First-principles data

r2SCAN gives Va_Br (q = 0) (site 3 of 4) in a sheet of Nb3Br8 (33-atom cell) a separation of the outermost nuclei along the surface normal of 3.913 Å, an average outward relaxation of the first-neighbor shell around the defect of 0.171 Å and a largest atomic shift in the host crystal of 0.185 Å.

r2SCAN predicts that a neutral Se vacancy (next to 2 Pd and 1 Sn) in a sheet of PdSnSe4 (36-atom cell) has a separation of the outermost nuclei along the surface normal of 3.058 Å, an average outward relaxation of the first-neighbor shell around the defect of 0.129 Å and a largest atomic shift in the host crystal of 0.270 Å.

HSE06+D3 predicts that a sheet of C3N2H4I [C2/m] (2 layers) has a separation of the outermost nuclei along the surface normal of 4.384 Å and a mean interlayer d-spacing of 3.304 Å.

r2SCAN gives a neutral Pb vacancy in a sheet of PbZnTe2 (36-atom cell) a separation of the outermost nuclei along the surface normal of 5.162 Å, an average outward relaxation of the first-neighbor shell around the defect of -0.181 Å and a largest atomic shift in the host crystal of 0.280 Å.

PBEsol predicts that Va_Se (q = 0) (site 1 of 3) in a sheet of TiHf3S5Se3 (36-atom cell) has a separation of the outermost nuclei along the surface normal of 3.226 Å, an average outward relaxation of the first-neighbor shell around the defect of 0.375 Å and a largest atomic shift in the host crystal of 0.450 Å.

r2SCAN predicts that Se_C (q = 0) in a sheet of Ta3CSe3 (28-atom cell) has a separation of the outermost nuclei along the surface normal of 6.153 Å, an average outward relaxation of the first-neighbor shell around the defect of 0.297 Å and a largest atomic shift in the host crystal of 0.389 Å.

r2SCAN gives Va_Br (q = 0) in a sheet of ZnBr2 (36-atom cell) a separation of the outermost nuclei along the surface normal of 3.281 Å, an average outward relaxation of the first-neighbor shell around the defect of 1.213 Å and a largest atomic shift in the host crystal of 1.213 Å.

HSE06 predicts that a neutral O vacancy (site 4 of 6) in a sheet of HBiSe2O6 (30-atom cell) has a separation of the outermost nuclei along the surface normal of 4.999 Å, an average outward relaxation of the first-neighbor shell around the defect of -0.399 Å and a largest atomic shift in the host crystal of 0.642 Å.

r2SCAN predicts that Ga_Cu in a sheet of CrCu2Se4 (1 in 8) has a separation of the outermost nuclei along the surface normal of 2.812 Å, a ⟨d⟩ from the doped site to its 4 NNs of 2.400 Å and a change in the in-plane area per atom of 2.932 %.

r2SCAN gives Bi_Sn in a sheet of Sn2GeS2Se4 (25% Bi) a separation of the outermost nuclei along the surface normal of 3.131 Å, a ⟨d⟩ from the doped site to its 6 NNs of 2.771 Å and a change in the in-plane area per atom of 1.783 %.

HSE06+D3 gives a sheet of TiSn2S6 [R-3] (2 layers) a separation of the outermost nuclei along the surface normal of 8.913 Å and a mean interlayer d-spacing of 6.057 Å.

r2SCAN gives Si substituting for Ga in a sheet of Mn2Ga2Se5 (25% Si) (remark: not the ground state) a separation of the outermost nuclei along the surface normal of 12.61 Å, a ⟨d⟩ from the doped site to its 4 NNs of 2.345 Å and a change in the in-plane area per atom of 1.815 %.

r2SCAN predicts that Y substituting for Hf in a sheet of HfTeSe4 (16.7% Y) has a separation of the outermost nuclei along the surface normal of 3.306 Å, a ⟨d⟩ from the doped site to its 6 NNs of 2.854 Å and a change in the in-plane area per atom of 0.677 %.

PBEsol gives a (0001)-oriented film of Fe (about 8 Å thick, with Ni for the outermost Fe) a separation of the outermost nuclei along the surface normal of 6.148 Å and a substituent–host NN distance in the slab of 2.430 Å.

PBEsol gives Va_Bi (q = 0) in a sheet of Bi2ZnF12 (30-atom cell) a separation of the outermost nuclei along the surface normal of 7.711 Å, an average outward relaxation of the first-neighbor shell around the defect of -0.187 Å and a largest atomic shift in the host crystal of 1.913 Å.

r2SCAN gives a neutral Ag-on-Nb antisite in a sheet of TaNbAgS4 (28-atom cell) a separation of the outermost nuclei along the surface normal of 10.53 Å, an average outward relaxation of the first-neighbor shell around the defect of 0.120 Å and a largest atomic shift in the host crystal of 0.224 Å.

PBEsol gives Va_Nb (q = 0) in a sheet of Nb2MnS6 (27-atom cell) (remark: not the ground state) a separation of the outermost nuclei along the surface normal of 3.616 Å, an average outward relaxation of the first-neighbor shell around the defect of -0.071 Å and a largest atomic shift in the host crystal of 1.454 Å.

r2SCAN gives Va_Te (q = 0) (site 3 of 5) in a sheet of Bi2Sb2STe5 (20-atom cell) a separation of the outermost nuclei along the surface normal of 7.455 Å, an average outward relaxation of the first-neighbor shell around the defect of -0.098 Å and a largest atomic shift in the host crystal of 0.289 Å.

HSE06 gives a neutral Te vacancy (site 1 of 4) in a sheet of ReTe2 (36-atom cell) a separation of the outermost nuclei along the surface normal of 4.267 Å, an average outward relaxation of the first-neighbor shell around the defect of -0.013 Å and a largest atomic shift in the host crystal of 0.186 Å.

PBEsol predicts that a neutral F vacancy (site 5 of 6) in a sheet of MnAs2F12 (45-atom cell) has a separation of the outermost nuclei along the surface normal of 7.225 Å, an average outward relaxation of the first-neighbor shell around the defect of -0.029 Å and a largest atomic shift in the host crystal of 0.509 Å.

PBEsol gives V substituting for Ti in a sheet of TiBr2 (12.5% V) a separation of the outermost nuclei along the surface normal of 3.763 Å, a ⟨d⟩ from the doped site to its 8 NNs of 2.624 Å and a change in the in-plane area per atom of -0.160 %.

r2SCAN predicts that Se_S (q = 0) (site 2 of 4) in a sheet of Hf5S8Se2 (30-atom cell) has a separation of the outermost nuclei along the surface normal of 3.350 Å, an average outward relaxation of the first-neighbor shell around the defect of 0.006 Å and a largest atomic shift in the host crystal of 0.030 Å.

HSE06+D3 predicts that a freestanding sheet of tetragonal H4NI [P4/nmm] (1 layer) (remark: doubtful: two programs disagree under rVV10) has a separation of the outermost nuclei along the surface normal of 3.362 Å and a lattice parameter a of 6.286 Å.

HSE06 predicts that Se_S (q = 0) in a sheet of CdPb3SSe3 (32-atom cell) has a separation of the outermost nuclei along the surface normal of 3.265 Å, an average outward relaxation of the first-neighbor shell around the defect of 0.045 Å and a largest atomic shift in the host crystal of 0.051 Å.